[LAK ΔSCF on r2SCAN geometries] a-InGaZnO (In:Ga:Zn = 10:1:1), O atom (neighbours In at 2.13 Å (which has 6 O), In at 2.16 Å (6 O), In at 2.28 Å (6 O), In at 2.30 Å (6 O)), sample 6, generated by quenching, no defect introduced (remark: not checked against measurements; a learned potential made the glass): core-level O 1s binding-energy shift (relative to its element's mean in the defect-free film) = -0.32 eV
[HSE06 ΔSCF] amorphous HfO2 film on amorphous SiO2, O atom (bonded to 4 Hf at 2.06 to 2.65 Å; 2.5 Å from the defect's centre; 5.2 Å into the amorphous HfO2 from the interface) at interstitial H (charge +1; 4.0 Å into the amorphous HfO2 from the interface) in a stack (remark: atoms' shifts narrowly missed their lab check; one small model of the interface; includes a wider rearrangement of the stack): core-level O 1s binding-energy shift (relative to the mean line inside the amorphous HfO2 without the defect) = -0.25 eV
[HSE06 ΔSCF on r2SCAN geometries] amorphous InGaZnO4 of low density (5.53 g/cm³), O atom (of a hydroxyl; neighbours Ga at 1.88 Å (which has 4 O), Zn at 2.00 Å (3 O); H at 0.983 Å; 0.98 Å from the defect) at two interstitial H from a split H2 (charge 0; as one H on metal and a hydroxyl; the metals nearest to either H are Zn at 1.7 Å, Zn at 1.7 Å, Zn at 2.3 Å, Ga at 2.4 Å and Ga at 2.6 Å) (remark: a learned potential made the glass): core-level O 1s binding-energy shift (relative to its element's mean in the defect-free film) = 1.12 eV
[LAK ΔSCF on r2SCAN geometries] a-InGaZnO (In:Ga:Zn = 2:3:1), O atom (of a hydroxyl; neighbours Zn at 2.23 Å (which has 5 O), Ga at 2.32 Å (5 O), In at 2.39 Å (6 O), In at 2.45 Å (6 O); H at 0.971 Å; 0.97 Å from the defect) at an O vacancy holding two H (charge +2; as one H on metal and a hydroxyl; the missing O was bonded to 1 In and 2 Ga; nearest metals Ga at 1.9 Å, In at 2.1 Å, Ga at 2.5 Å, In at 3.1 Å and Ga at 3.5 Å) (remark: a learned potential made the glass; without the cell's charged background, about 0.2 eV higher per unit of positive charge): core-level O 1s binding-energy shift (relative to its element's mean in the defect-free film) = 1.48 eV
[r2SCAN ΔSCF on HSE06 geometries] SiO2 on Si(001), O atom (bonded to 2 Si at 1.62 to 1.63 Å with an angle of 129°; 4.1 Å from the defect's centre; 2.1 Å into the amorphous SiO2 from the interface) at an O dangling bond (backed by one Si) with added CH3 (charge 0; 4.8 Å into the amorphous SiO2 from the interface) in a stack (remark: atoms' shifts narrowly missed their lab check; one small model of the interface): core-level O 1s binding-energy shift (relative to the mean line inside the amorphous SiO2 without the defect) = -0.61 eV
[LAK ΔSCF on r2SCAN geometries] a-GaZnO (Ga:Zn = 5:1), O atom (neighbours Ga at 1.83 Å (which has 5 O), Ga at 1.84 Å (4 O), Zn at 2.11 Å (5 O)), sample 3, generated by quenching, no defect introduced (remark: not checked against measurements; a learned potential made the glass): core-level O 1s binding-energy shift (relative to its element's mean in the defect-free film) = -0.07 eV
[HSE06 ΔSCF] SiO2 on relaxed Si0.5Ge0.5(001), O atom (bonded to 2 Si at 1.61 to 1.63 Å with an angle of 136°; 3.3 Å from the defect's centre; 1.4 Å into the amorphous SiO2 from the interface) at a Ge dangling bond (backed by two Si and one Ge) (charge 0; spin moment 1 μB; 0.9 Å into the Si0.5Ge0.5 from the interface) in a stack (remark: atoms' shifts narrowly missed their lab check; one small model of the interface; the alloy is an ordered stand-in; the mean of any spin-split line): core-level O 1s binding-energy shift (relative to the same atom without the defect) = -0.04 eV
[PBEsol ΔSCF on r2SCAN geometries] hexagonal La2O3, Y–vacancy complex (Y_La–v_O), charge +2, on the O site with 4 La at 2.37 to 2.45 Å, atom: O with 1 Y at 2.39 Å and 5 La at 2.67 to 3.03 Å, 2.4 Å from the defect (remark: such values missed their lab check): core-level O 1s binding-energy shift (relative to the same site in the perfect crystal) = 0.26 eV, core-level O 1s binding-energy shift (relative to the mean over O's sites in the perfect crystal) = 0.00 eV
[r2SCAN ΔSCF on HSE06 geometries] amorphous HfO2 film on amorphous In3GaZn2O8, O atom (bonded to 2 Zn at 1.99 to 2.04 Å, 1 Hf at 2.12 Å and 1 In at 2.22 Å; 2.8 Å from the defect's centre; 1.1 Å into the amorphous In3GaZn2O8 from the interface) at an O vacancy with added NH (charge 0; 0.1 Å into the amorphous In3GaZn2O8 from the interface) in a stack (remark: atoms' shifts narrowly missed their lab check; one small model of the interface; a lower structure may be missing): core-level O 1s binding-energy shift (relative to the mean line inside the amorphous In3GaZn2O8 without the defect) = -0.46 eV
[HSE06 ΔSCF on r2SCAN geometries] β-Ga2O3 (No. 12), In–H complex (In_Ga–H_i), charge +1, on the Ga site with 6 O at 1.94 to 2.07 Å, atom: O with 1 H at 1.00 Å, 2 Ga at 1.93 to 2.12 Å and 1 In at 2.26 Å, 1.0 Å from the defect (remark: such values missed their lab check): core-level O 1s binding-energy shift (relative to the same site in the perfect crystal) = 2.43 eV, core-level O 1s binding-energy shift (relative to the mean over O's sites in the perfect crystal) = 2.20 eV
[LAK ΔSCF on r2SCAN geometries] a-InGaZnO (In:Ga:Zn = 1:3:2), O atom (neighbours Ga at 1.79 Å (which has 4 O), Ga at 1.96 Å (5 O), In at 2.33 Å (4 O); 3.23 Å from the defect) at an O vacancy with one H 2.5 Å away (charge -1; as H on metal; the missing O was bonded to 2 In, 1 Ga and 1 Zn; the metals nearest to the vacant site are In at 1.8 Å, In at 1.9 Å, Ga at 2.3 Å, Zn at 2.5 Å and Zn at 3.7 Å) (remark: not checked against measurements; a learned potential made the glass; metals trap two of the electrons, and in HSE06 such forms are almost never as stable as charge +1; without the cell's charged background, about 0.2 eV higher per unit of positive charge): core-level O 1s binding-energy shift (relative to its element's mean in the defect-free film) = -0.49 eV
[PBEsol ΔSCF on r2SCAN geometries] monoclinic HfO2, Zr–F complex (Zr_Hf–F_i), charge -1, atom: O with 2 Hf at 2.06 to 2.12 Å, 1 Zr at 2.10 Å, 1 F at 2.26 Å and 2 O at 2.46 to 2.65 Å, 2.1 Å from the defect (remark: such values missed their lab check): core-level O 1s binding-energy shift (relative to the same site in the perfect crystal) = -0.57 eV, core-level O 1s binding-energy shift (relative to the mean over O's sites in the perfect crystal) = -0.81 eV
[HSE06 ΔSCF on HSE06+D3(BJ) geometries] non-crystalline HfO2 on top of a single MoS2 monolayer, O atom (bonded to 3 Hf at 2.07 to 2.24 Å; 0.0 Å from the defect's centre; 1.5 Å into the amorphous HfO2 from the interface) at an O dangling bond (backed by three Hf) (charge -1; 1.5 Å into the amorphous HfO2 from the interface) in a stack (remark: atoms' shifts narrowly missed their lab check; one small model of the interface): core-level O 1s binding-energy shift (relative to the same atom without the defect) = -2.46 eV
[r2SCAN ΔSCF] a-InGaZnO (In:Ga:Zn = 1:1:2), O atom (of a hydroxyl; neighbours Zn at 1.94 Å (which has 4 O), Zn at 2.07 Å (4 O), In at 2.30 Å (6 O); H at 0.985 Å; 0.99 Å from the defect) at an O vacancy holding two H (charge +2; as one H on metal and a hydroxyl; the missing O was bonded to 2 In and 2 Zn; nearest metals Zn at 1.9 Å, In at 2.2 Å, In at 2.5 Å, Zn at 2.6 Å and Ga at 3.3 Å) (remark: a learned potential made the glass; without the cell's charged background, about 0.2 eV higher per unit of positive charge): core-level O 1s binding-energy shift (relative to its element's mean in the defect-free film) = 1.70 eV
[r2SCAN ΔSCF] a-InGaO (In:Ga = 1:2), O atom (neighbours Ga at 1.81 Å (which has 4 O), Ga at 1.87 Å (4 O), In at 2.20 Å (6 O)), sample 6, generated by quenching, no defect introduced (remark: not checked against measurements; a learned potential made the glass): core-level O 1s binding-energy shift (relative to its element's mean in the defect-free film) = 0.16 eV
[LAK ΔSCF on r2SCAN geometries] a-InZnO (In:Zn = 2:1), O atom (neighbours Zn at 1.92 Å (which has 3 O), Zn at 1.98 Å (4 O), In at 2.11 Å (5 O), In at 2.57 Å (5 O); 2.47 Å from the defect) at interstitial H (charge -1; as H on metal; nearest metals In at 1.7 Å, Zn at 1.8 Å, In at 2.1 Å, In at 3.3 Å and In at 3.4 Å) (remark: not checked against measurements; a learned potential made the glass; usually not the lowest form at this charge; without the cell's charged background, about 0.2 eV higher per unit of positive charge): core-level O 1s binding-energy shift (relative to its element's mean in the defect-free film) = -0.21 eV
[RPBE ΔSCF on r2SCAN+rVV10 geometries] Ru(0001), with a quarter layer of O in hcp hollows (2×2), O atom (in C12H9Co2O6; bonded to C, and to Ru of the surface; O-C 1.28 Å, O-surface Ru 2.11 Å) of reacted dicobalt hexacarbonyl tert-butylacetylene (split into C12H9Co2O6 (on O and Ru) and H (on Ru)), coverage 0.57 per nm² (remark: not checked against measurements; other products may be lower): core-level O 1s binding-energy shift (relative to O bonded to C in gaseous CCTBA, after adding the adsorbate-free surface's work function) = -3.74 eV
[HSE06 ΔSCF] amorphous Al2O3 on amorphous InGaZnO4, O atom (bonded to 3 Al at 1.75 to 1.84 Å; 3.0 Å from the defect's centre; 2.8 Å into the amorphous Al2O3 from the interface) at an O vacancy with 2 N in place of 2 O beside it (charge +6; 0.1 Å into the amorphous Al2O3 from the interface) in a stack (remark: atoms' shifts narrowly missed their lab check; one small model of the interface; includes a wider rearrangement of the stack; an unsure alignment; atoms move off their sites): core-level O 1s binding-energy shift (relative to the mean line inside the amorphous Al2O3 without the defect) = 2.90 eV
[HSE06 ΔSCF on r2SCAN+rVV10 geometries] dried amorphous SiO2, with strained, exposed Si and 1.4 free OH per nm², O atom (bonded to C and Si; one of 3 alike) of intact adsorbed Si(OEt)4, coverage 0.69 per nm² (remark: not checked against measurements; one small patch, and a learned potential made the glass; the surface is metastable, as it has a lower form; at best metastable, as a reacted form is lower): core-level O 1s binding-energy shift (relative to O bonded to C and Si in gaseous Si(OEt)4) = 1.17 eV
[HSE06 ΔSCF] SiO2/GaN stack with interfaces on the polar GaN faces, O atom (bonded to 1 Si at 1.66 Å and 2 Ga at 1.93 to 2.02 Å; 2.9 Å from the defect's centre; 0.6 Å into the amorphous SiO2 from the interface at the Ga face (0001) of GaN) at an N vacancy with added F (charge +2; 1.4 Å into the GaN from the interface at the Ga face (0001) of GaN) in a stack (remark: atoms' shifts narrowly missed their lab check; one small model of the interface): core-level O 1s binding-energy shift (relative to the mean line inside the amorphous SiO2 without the defect) = 0.74 eV
[LAK ΔSCF on r2SCAN geometries] a-InGaZnO (In:Ga:Zn = 4:1:1), O atom (neighbours Ga at 1.88 Å (which has 4 O), In at 2.20 Å (5 O), In at 2.22 Å (6 O), In at 2.32 Å (6 O)), sample 7, generated by quenching, no defect introduced (remark: not checked against measurements; a learned potential made the glass): core-level O 1s binding-energy shift (relative to its element's mean in the defect-free film) = 0.43 eV
[r2SCAN ΔSCF] a-InZnO (In:Zn = 1:2), O atom (neighbours Zn at 2.02 Å (which has 4 O), Zn at 2.02 Å (4 O), Zn at 2.05 Å (4 O), In at 2.15 Å (5 O); 1.66 Å from the defect) at an O vacancy (charge +2; the missing O was bonded to 1 In and 3 Zn; nearest metals Zn at 1.8 Å, In at 2.5 Å, Zn at 2.5 Å, Zn at 2.6 Å and In at 3.3 Å) (remark: not checked against measurements; a learned potential made the glass; includes a lasting rearrangement of the glass; without the cell's charged background, about 0.2 eV higher per unit of positive charge): core-level O 1s binding-energy shift (relative to its element's mean in the defect-free film) = 0.58 eV
[r2SCAN ΔSCF] a-InGaZnO (In:Ga:Zn = 1:4:1), O atom (neighbours Ga at 1.87 Å (which has 5 O), Ga at 1.92 Å (5 O), In at 2.10 Å (5 O)), sample 8, generated by quenching, no defect introduced (remark: not checked against measurements; a learned potential made the glass): core-level O 1s binding-energy shift (relative to its element's mean in the defect-free film) = -0.27 eV
[r2SCAN ΔSCF] a-InZnO (In:Zn = 1:5), O atom (of a hydroxyl; neighbours Zn at 1.94 Å (which has 4 O), Zn at 2.03 Å (4 O), Zn at 2.26 Å (4 O); H at 0.983 Å; 0.98 Å from the defect) at interstitial H (charge +1; as a hydroxyl; nearest metals Zn at 2.2 Å, Zn at 2.4 Å, Zn at 2.4 Å, Zn at 2.7 Å and In at 2.7 Å) (remark: a learned potential made the glass; includes a lasting rearrangement of the glass; without the cell's charged background, about 0.2 eV higher per unit of positive charge): core-level O 1s binding-energy shift (relative to its element's mean in the defect-free film) = 1.53 eV
[HSE06 ΔSCF] o-phase Hf0.5Zr0.5O2(100) on an amorphous SiO2 layer, O atom (bonded to 1 Si at 1.64 Å, 1 Hf at 2.15 Å and 1 Zr at 2.21 Å; 3.0 Å from the defect's centre; 0.1 Å into the orthorhombic Hf0.5Zr0.5O2 from the interface) at an O vacancy with added F (charge +1; 0.7 Å into the orthorhombic Hf0.5Zr0.5O2 from the interface) in a stack (remark: atoms' shifts narrowly missed their lab check; one small model of the interface; the alloy is an ordered stand-in): core-level O 1s binding-energy shift (relative to the mean line inside the orthorhombic Hf0.5Zr0.5O2 without the defect) = 0.84 eV
[HSE06 ΔSCF on r2SCAN geometries] rhombohedral perovskite LaAlO3, H–H complex (H_i–H_i), charge +2, atom: O with 1 H at 0.98 Å, 2 Al at 1.96 to 2.03 Å and 4 La at 2.59 to 3.03 Å, 1.0 Å from the defect (remark: such values missed their lab check): core-level O 1s binding-energy shift (relative to the perfect crystal) = 2.64 eV
[HSE06 ΔSCF on r2SCAN geometries] amorphous Ga-Zn oxide (Ga:Zn = 1:2), O atom (neighbours Zn at 1.93 Å (which has 4 O), Zn at 1.98 Å (4 O), Zn at 2.05 Å (5 O), Zn at 2.15 Å (4 O); 2.5 Å from the defect) at interstitial H (charge -1; as H on metal; nearest metals Zn at 1.6 Å, Zn at 1.7 Å, Zn at 2.0 Å, Zn at 2.7 Å and Zn at 3.4 Å) (remark: not checked against measurements; a learned potential made the glass; usually not the lowest form at this charge; without the cell's charged background, about 0.2 eV higher per unit of positive charge): core-level O 1s binding-energy shift (relative to its element's mean in the defect-free film) = -1.29 eV
[LAK ΔSCF on r2SCAN geometries] amorphous In2O3, hydroxyl's O at an O vacancy holding two H (charge +2) (remark: a learned potential made the glass; without the cell's charged background, about 0.2 eV higher per unit of positive charge): core-level O 1s binding-energy shift (relative to its element's mean in the defect-free film, mean over 7 sites) = 2.14 eV, core-level O 1s binding-energy shift (relative to its element's mean in the defect-free film, lowest of 7 sites) = 1.63 eV, core-level O 1s binding-energy shift (relative to its element's mean in the defect-free film, highest of 7 sites) = 2.79 eV
[HSE06 ΔSCF] HfO2 on Ge(001), O atom (bonded to 3 Hf at 2.05 to 2.20 Å; 3.4 Å from the defect's centre; 1.9 Å into the amorphous HfO2 from the interface) at a Ge dangling bond (backed by three Ge) (charge -1; 0.2 Å into the Ge from the interface) in a stack (remark: atoms' shifts narrowly missed their lab check; one small model of the interface; includes a wider rearrangement of the stack): core-level O 1s binding-energy shift (relative to the mean line inside the amorphous HfO2 without the defect) = -0.78 eV
[r2SCAN ΔSCF] a-InGaZnO (In:Ga:Zn = 2:1:3), O atom (neighbours Zn at 1.90 Å (which has 4 O), Zn at 1.92 Å (4 O), Zn at 1.99 Å (4 O), In at 2.19 Å (5 O)), sample 7, generated by quenching, no defect introduced (remark: not checked against measurements; a learned potential made the glass): core-level O 1s binding-energy shift (relative to its element's mean in the defect-free film) = 0.23 eV
[r2SCAN ΔSCF] amorphous In-Zn oxide (In:Zn = 1:3), O atom (of a hydroxyl; neighbours Zn at 2.00 Å (which has 4 O), Zn at 2.08 Å (4 O), Zn at 2.10 Å (4 O); H at 0.972 Å; 0.97 Å from the defect) at interstitial H (charge -1; as a hydroxyl; nearest metals In at 2.5 Å, Zn at 2.5 Å, Zn at 2.6 Å, Zn at 2.6 Å and Zn at 2.7 Å) (remark: a learned potential made the glass; it may ionize in a larger cell; metals trap two of the electrons, and in HSE06 such forms are almost never as stable as charge +1; includes a lasting rearrangement of the glass; without the cell's charged background, about 0.2 eV higher per unit of positive charge): core-level O 1s binding-energy shift (relative to its element's mean in the defect-free film) = 1.63 eV
[HSE06 ΔSCF] amorphous HfO2 film on amorphous InGaZn4O7, O atom (bonded to 1 Ga at 1.84 Å, 1 Zn at 1.99 Å and 1 In at 2.15 Å; 2.0 Å from the defect's centre; 1.9 Å into the amorphous InGaZn4O7 from the interface) at a Zn vacancy with added H (charge -1; 1.4 Å into the amorphous InGaZn4O7 from the interface) in a stack (remark: atoms' shifts narrowly missed their lab check; one small model of the interface; includes a wider rearrangement of the stack; the passivant doesn't stay bonded at the defect): core-level O 1s binding-energy shift (relative to the mean line inside the amorphous InGaZn4O7 without the defect) = -0.11 eV